First-principles data

Eu2CdAs2 (Cmc21) was studied in PBE+U, where its formation energy per atom equals -0.96 eV/atom.